DFT results

Q: What does PBEsol give for intermetallic Ba<sub>2</sub>Cu (Amm2)?
A: The formation energy from the elements is 0.11 eV/atom.